PdAgNiSn2 (P3m1) was studied in hybrid DFT (HSE06), where its bulk modulus equals 111 GPa.